DFT results

We ran EAM (force field) on TaAu5 intermetallic (space group C2/m, no. 12) (remark: doubtful: it relaxed to a cell whose proportions differ from the given one's by over 8%) and found that its min. optical phonon freq. at Γ (imag. as negative) is 17.55 1/cm. When the cadmium lead zinc selenide Cd2PbZnSe4 (space group I-42m, no. 121) is calculated with PET-OMAD-S+D3(BJ) (machine-learned potential), the compression modulus is 48 GPa. When Ti3S3Se2Te (space group R3, no. 146) (at p = 1 GPa) is calculated with rVV10, the mean atomic volume is 21.6 Å3/atom. When HfTiMoPd (space group P4mm) is calculated with PBEsol, the direction-averaged ρλ is 12.29 10⁻¹⁶ Ω m², the product of resistivity and electron mean free path in the ab plane is 10.60 10⁻¹⁶ Ω m², the ρλ along the c-axis is 18.06 10⁻¹⁶ Ω m², the Poisson's ratio νH in the Hill approximation is 0.344, the longitudinal sound velocity vl (polycrystalline) is 4.847 km/s and the polycrystalline transverse sound velocity is 2.364 km/s. We ran PBEsol on ThCr2Si2-type Ir2GdSi2 and found that its magnetization M is 0.00 μ_B/atom. When the rubidium cesium scandium sulfide RbCsSc2S4 (space group P-6m2, no. 187) is calculated with HSE06, the calculated lowest direct bandgap is 3.541 eV. We ran r2SCAN on the indium tin antimonide InSnSb (space group F-43m, no. 216) (keeping the AgSnSb lattice) and found that its min. optical phonon freq. at Γ (imag. as negative) is 114.0 1/cm. We ran HISS on AgZnVO4 (space group I-4) (+0.8% biaxial strain in the (100) plane) and found that its calculated lowest direct bandgap is 4.915 eV, its energy relative to the unstrained structure is 0.485 meV atom⁻¹ and its average in-plane normal stress (+ tensile, − compressive) is 0.622 GPa.